With r2SCAN meta-GGA, we obtain for interstitial hydrogen close to the interface of nitridated SiO$_{2}$ on the polar faces of 4H-SiC (in a-SiO$_{2}$ at a distance of 0.3 Å from interface 2, where the 4H-SiC (000$\bar{1}$) C face meets nitrided SiO$_{2}$, attached to 1 N when q = +1 and 1 C when q = -1) (remark: one site in one model; a metastable level in HSE06; includes a wider rearrangement of the stack; its rebonding leaves an atom further out short of a bond; the same calculation in HSE06 missed its lab check) a transition level above valence band of 4H-SiC (+1/0) of 0.94 eV and a transition level above valence band of 4H-SiC (0/-1) of 1.18 eV.